Simulation summary

We ran LDA on vacancy-compensated Al-doped Pca2₁ ZrO2, Al on 12.5% of cation sites and vacancies on 3.12% of O sites (cell and ions relaxed to zero stress, single Zr28Al4O62 SQS cell) (remark: not checked against measurements; the polar phase is strongly distorted) and found that its cell parameter a is 5.170 Å, its cell parameter b is 4.984 Å and its cell length c is 5.010 Å.
We ran DD-PBE0 on HSE06 geometries on interstitial O next to interstitial O in α-Al2O3 in R-3c (charge +2, spin 1, about C1 symmetry, nucleus: O with 1 O at 1.38 Å and 2 Al at 1.84 to 1.85 Å, part of the defect, 2.07 Å from the atom with the most spin) and found that its Fermi contact hyperfine coupling a_iso of ¹⁷O is -38.7 MHz, its oxygen-17 anisotropic hyperfine constant b, defined by A∥ = a + 2b is -17.4 MHz, its ¹⁷O quadrupolar coupling constant C_Q is -16.2 MHz and its atomic spin population (Voronoi partitioning) is 0.189 electrons.
When the gas-phase protolysis TiF4 + HCOOH → Ti(HCOO)F3 + HF is calculated with transition-state theory with Eckart tunneling on PBE0-D3(BJ)//ωB97X-D3(BJ) (remark: the same calculation in ωB97M-V missed its lab check on rates), the log10 of the bimolecular rate constant in cm³/(molecule·s) at 100 °C (high-pressure limit) is -18.7, the log10 of the bimolecular rate constant in cm³/(molecule·s) at 200 °C (high-pressure limit) is -17.6, the log10 of the bimolecular rate constant in cm³/(molecule·s) at 300 °C (high-pressure limit) is -16.9 and the log10 of the bimolecular rate constant in cm³/(molecule·s) at 400 °C (high-pressure limit) is -16.3.
We ran PBEsol on AlN (wurtzite), Sc content 8.33% of cation sites ((0001) film, +3% epitaxial strain, one Al44Sc4N48 SQS supercell) (remark: the same calculation in r2SCAN+rVV10 missed its lab check) and found that its ε_∞,⊥ is 4.86 and its ε_zz^∞ (z ∥ c) is 5.10.
We ran rev-vdW-DF2 on AlMe2Cl on clean TiN(100) (coverage 0.86 × 10¹⁴ cm⁻², molecular state) (remark: the same calculation in r2SCAN+rVV10 missed its lab check; counts from the monomer, though the vapour can be largely dimers) and found that its E_slab+ads − E_slab − E_ads,free is -2.05 eV.
When the reaction Ni(PF3)4(g) + 3/2 AlH(CH3)2(g) → NiAl(s) + 1/2 Al(CH3)3(g) + 4 PF3(g) + 3/2 CH4(g) is calculated with optB88-vdW//rev-vdW-DF2 (remark: this method missed its lab check, putting depositions too far uphill), the E_elec(products) − E_elec(reactants) is -0.92 eV, the thermodynamic driving force as ΔG of reaction at 200 °C, each gas at 1 bar is -3.26 eV, the thermodynamic driving force as ΔG of reaction at 300 °C, each gas at 1 bar is -3.72 eV and the thermodynamic driving force as ΔG of reaction at 400 °C, each gas at 1 bar is -4.17 eV.
We ran r2SCAN on the point defect Pb_Zr in baddeleyite (ZrO2) (in the q = 0 charge state) and found that its Bader atomic charge at a single Zr site (distance to defect centre: 3.6 Å) is 2.66 e and its Bader atomic charge at a single O site (distance to defect centre: 3.6 Å) is -1.30 e.
When Y-doped tetragonal (P42/nmc) ZrO2 with Y on 6.25% of cation sites and compensating vacancies on 1.56% of O sites (epitaxially strained to the (001) plane of the polar phase at -3% biaxial strain, in its own lowest-energy orientation, single Zr30Y2O63 SQS) is calculated with r2SCAN (remark: the same calculation in r2SCAN+rVV10 missed its lab check), the film energy relative to the polar orthorhombic phase (Pca2_1) film is -28.9 meV per formula unit.
When the band of the rock of CH3 bonded to Si (the 3rd highest in wavenumber of 3 such; 2 modes per cell) at the reacting site after the step N-H* + SiMe3Cl → N-SiMe2Cl* + CH4 on β-Si3N4(0001) surface terminated with 6.0 NH2 and 6.0 NH per nm² (cell covering 1.5 square nanometres) is calculated with PBEsol (remark: such values missed their lab check in r2SCAN+rVV10; the product may have lower forms), the harmonic vibrational frequency (intensity-weighted average) is 681 1/cm.
When an O vacancy near the interface of HfO2 on SiO2 on Si(001) (1.1 Å into the amorphous SiO2 from interface 1, the upper (001) face of Si against SiO2, total charge 0, reaction: Si-Si + HF → Si-F + H-Si) is calculated with r²SCAN + transition-state theory with a kT/h prefactor (remark: one path at one site in one model; may include a change elsewhere in the stack; not checked against measurements), the lg(k_f/s⁻¹), ZPE-corrected, at 125 °C is 3.2, the lg(k_f/s⁻¹), ZPE-corrected, at 400 °C is 7.4, the log10 of the ZPE-corrected reverse rate constant in s⁻¹ at 125 °C is -29.8 and the log10 of the ZPE-corrected reverse rate constant in s⁻¹ at 400 °C is -12.1.
When the etch step (*O)3SiBr + HF(g) + H2O(g) → (*O)2SiBrF + *OH + H2O(g) (HF breaking the Si-O back bond, with H2O as the proton's relay) on OH-terminated SiO2(101) (α-cristobalite, single silanols, 4.9 OH nm⁻²) (computational cell spanning 1.63 nm² in the surface plane) is calculated with r²SCAN+rVV10, the post-reaction outward dipole of the simulation cell minus that of the pre-reaction surface (any gas-phase product excluded) is 0.21 e Å.
We ran r²SCAN+rVV10 on the ligand transfer F* + SiBr4 → Br* + SiFBr3, which hands Br to a top Ga atom (originally bonded to 3 F and 2 O) on fluorinated β-Ga2O3 (010) surface with an F coverage of 11.6 nm⁻² (simulation cell with a 1.37 nm² cross-section parallel to the surface) (remark: this method missed its lab check on barriers; the saddle covers only part of the step; the surface is metastable, as it has a lower form) and found that its activation energy E_a, referenced to the adsorbed state is 0.70 eV, its energy of the transition state relative to the isolated reactants is -0.23 eV, its transition-state energy relative to the adsorbed products is 1.41 eV and its overall energy barrier, desorption included (largest energy rise from any state to any later state) is 0.70 eV.
We ran HSE06 on r²SCAN geometries on a Ga atom (bonded to 4 O; 3.82 Å from the defect) at an O vacancy (charge 0; the missing O was bonded to 3 In and 1 Ga; nearest metals In at 1.9 Å, In at 2.2 Å, In at 2.5 Å, Ga at 3.1 Å and Ga at 3.5 Å) in amorphous InGaO_x (In/Ga = 3/1) (remark: such values missed their lab check; a learned potential made the glass; it may ionize in a larger cell; includes a lasting rearrangement of the glass) and found that its nuclear quadrupole coupling constant C_Q of ⁷¹Ga is -9.0 MHz.
We ran ωB97M-V//PBE0-D3(BJ) on the gas-phase reaction AlMe2(OMe) → AlMe(OMe) + Me (remark: not checked against measurements) and found that its BDE at 298 K is 356.5 kJ mol⁻¹, its reaction Gibbs free energy at 298 K and 1 bar is 312 kJ mol⁻¹, its reaction Gibbs free energy at 500 K and 1 bar is 281 kJ mol⁻¹ and its reaction Gibbs free energy at 700 K and 1 bar is 250 kJ mol⁻¹.
We ran r²SCAN+rVV10 on HCl on an otherwise clean Cu(110) surface (coverage 0.93 × 10¹⁴ cm⁻², molecular state) (remark: at best metastable, as a reacted form is lower in r2SCAN+rVV10) and found that its length of the shortest adsorbate-to-surface Cl-Cu bond is 2.48 Å and its largest change in Cl-H bond length on adsorption is 0.079 Å.
When O interstitial in 4:1:1 (In:Ga:Zn) amorphous In-Ga-Zn oxide (peroxide dumbbell when relaxed at charge 0, O–In bonds of 2.10/2.37 Å at one end and 2.23/2.28 Å at the other, ε_F at CBM, vs. ½O2) is calculated with HISS (remark: a learned potential made the glass; not checked against measurements, and a related check on crystals missed; a single hole may be bound too weakly; one site in one model; a lower form of another sort isn't counted), the formation energy at charge -1 is -0.32 eV.
We ran PBE0-D3(BJ) on r²SCAN+rVV10 geometries on the reaction Ti-O + H2O → Ti-OH + H-O of one molecule with one Ti-O bond in amorphous phase of TiO2 (local geometry of one bond selected for a low transition state: length 1.88 Å, Ti–O–Ti angles involving it 101° and 127°, 5 O nearest neighbours at the attacked Ti, 3 Ti at the leaving O) (remark: barely checked against measurements; a learned potential made the glass; other bonds change too; probably about 0.2 eV too low, to judge by coupled cluster on molecules; the search is unsure in glasses with a metal; the attacked bond doesn't fully break) and found that its ΔE‡ (relative to the separated gas molecule and glass) is -0.14 eV and its activation barrier ΔE‡ referenced to the molecule's most stable precursor state at the bond is 0.76 eV.
We ran r2SCAN on substitutional Cu on the Zr site in amorphous Ru50Zr50 (mean of the per-site values) (remark: not checked against measurements; a learned potential made the glass; only 1 site gave a value) and found that its substitution energy relative to bulk Cu and bulk Zr is 1.81 eV.
When the gas-phase dissociation AlMe3(SMe2)⁻ (in loosely held pieces) → AlMe2(SMe2)⁻ + CH3 is calculated with ωB97M-V//ωB97X-D3(BJ) (remark: not checked against measurements; a ground state's spin is unsure), the dissociation energy at 0 K is 3.53 eV.
We ran ωB97M-V//ωB97X-D3(BJ) on the gas-phase ion-pair process e⁻ + Ni(PF3)3 → Ni(PF3)2⁺ + PF3⁻ + e⁻ (remark: not checked against measurements; the double hybrid and the other functionals disagree) and found that its E_th (thermochemical, 0 K) is 9.00 eV.
We ran r²SCAN with HSE06 band edges on the point defect Pd_i in Si2ON2 in Cmc21 (remark: a lower state may be missing; such peaks were too low in GaN) and found that its E_em (radiative e⁻ capture, initial charge +1) is 2.89 eV.
We ran r2SCAN on LiRuIn2 in Fm-3m (remark: not checked against measurements) and found that its λ is 0.346, its transport EPC constant λ_tr is 0.362 and its logarithmic average phonon frequency ω_log is 11.9 meV.
We ran TASK on r²SCAN+rVV10 geometries on a shorted PbTiO3 FeCAP (P4mm phase, (001) orientation) with RuO2-terminated SrRuO3(001) on both sides (17 cation planes thick, ending in PbO, cubic perovskite SrRuO3 strained to fit the film, abrupt single-domain model, with Ba in place of all the outermost cations at its top interface) (remark: not checked against measurements; carriers spilled into the film in r2SCAN+rVV10, so barriers and fields reflect a pinned band edge, not the interface; sensitive to spin; a band edge is near the Fermi level in r2SCAN+rVV10, so carriers may spill into the film) and found that its difference in electron barrier height averaged over both contacts (upward minus downward polarisation) is -0.49 eV.
When a Zn atom (bonded to 4 O at 1.90 to 2.04 Å) in amorphous InGaZnO_x (In/Ga/Zn molar ratio 4/2/3) (sample 6, generated by quenching, no defect introduced) is calculated with r2SCAN (remark: such values missed their lab check; a learned potential made the glass), the ⁶⁷Zn quadrupole coupling constant (C_Q) is 18.8 MHz and the quadrupolar asymmetry parameter η_Q is 0.81.
We ran rev-vdW-DF2 on Al(CH3)Cl* → AlCl* + CH3* on Mo(111) (remark: this method puts whole depositions too far uphill) and found that its energy change of the surface reaction, each species adsorbed on its own is -0.04 eV.
We ran ωB97X-D3(BJ) on gaseous ZnF(acac) (name: (acetylacetonato)fluorozinc) and found that its distance between Zn and F is 1.779 Å, its central atom–ligand distance d(Zn–O) is 1.925 Å, its smallest F–Zn–O bond angle is 131 deg, its widest angle at zinc between Zn–F and Zn–O bonds is 132 deg and its ∠O–Zn–O is 97 deg.
When the gas-phase reaction MoOF4 + SiH(OSiH3)3 → MoO(Si(OSiH3)3)F3 + HF (second reactant: a molecular model of a hydride; surface modeled: silica) is calculated with transition-state theory with Eckart tunneling on ωB97M-V//ωB97X-D3(BJ) (remark: not checked against measurements; another of the model's groups binds in the highest saddle, which may lie too low), the log10 of the bimolecular rate constant in cm³/(molecule·s) at 100 °C (high-pressure limit) is -38.6, the log10 of the bimolecular rate constant in cm³/(molecule·s) at 200 °C (high-pressure limit) is -33.7, the log10 of the bimolecular rate constant in cm³/(molecule·s) at 300 °C (high-pressure limit) is -30.5 and the log10 of the bimolecular rate constant in cm³/(molecule·s) at 400 °C (high-pressure limit) is -28.1.
We ran PBEsol on zincblende Al0.67Sc0.33N with 6.25% Ge and 2.08% charge-compensating vacancies on the cation sublattice (cell and ions relaxed to zero stress, single Al28Sc16Ge3N48 SQS cell) (remark: not checked against measurements) and found that its cell parameter a is 4.544 Å.
When an O atom (bonded to 2 In and 1 Ga at 1.82 to 2.09 Å) in a-InGaZnO4 (cooling rate 270 K/ps) (sample 8, generated by quenching, no defect introduced) is calculated with r2SCAN (remark: such values missed their lab check; a learned potential made the glass), the C_Q(¹⁷O) is 5.70 MHz and the quadrupolar asymmetry parameter η_Q is 0.72.
When the reaction SiClN(C(CH3)(NCH3))(CH3)* → SiN(C(CH3)(NCH3))(CH3)* + Cl* on Si-terminated IrSi(011) (axes b < a < c) is calculated with harmonic transition-state theory on r²SCAN+rVV10//rev-vdW-DF2 (remark: the same calculation in rev-vdW-DF2 missed its lab check on barriers; the saddle has no imaginary mode on a rigid slab), the log10 k_fwd (s⁻¹) at 200 °C is 6.2, the log10 k_fwd (s⁻¹) at 300 °C is 7.3, the log10 k_fwd (s⁻¹) at 400 °C is 8.0 and the 300 °C reverse rate constant per site at unit coverages, log10(k/s⁻¹) is 6.5.
We ran LAK on r²SCAN geometries on SiGe (F-43m) with Sb on 0.926% of the Si sites (2.2×10²⁰ cm⁻³) (ordered alloy, periodic array of neutral dopants, at the undoped r2SCAN lattice, no spin-orbit coupling) (remark: the same calculation in HSE06 missed its lab check) and found that its computed carrier-induced bandgap shift at matched electron density (undoped host, uniform neutralising background) is -0.001 eV, its optical mass of the pristine host at the same free-electron density with compensating jellium is 0.319 m_e and its Drude plasma frequency of the pristine host with the same electron concentration and a uniform compensating background is 0.968 eV.
When the reaction Ir(cyclo[C(CHCH3)CHCHCHCH])(CO)2* → Ir(CO)2* + cyclo[C(CHCH3)CHCHCHCH]* on Ir(111) is calculated with optB88-vdW//rev-vdW-DF2 (remark: the same calculation in rev-vdW-DF2 missed its lab check), the reaction barrier measured from the adsorbed reactant is 0.65 eV.